DFT results

Task: estimate the HSE06 result for Li4Ag4Se3S (Cm) (remark: doubtful: it includes the strain energy of another functional's geometry).
Answer: mixing energy relative to LiAgS and LiAgSe in the Pmn21 structure 1.750 meV atom⁻¹